[MS0] ZrPt₂S₂Te₄ (P3m1), neutral Te antisite on the Zr site, relative to the pure elements, supercell of 36 atoms (remark: doubtful: it includes the strain energy of another functional's geometry): formation energy = 3.78 eV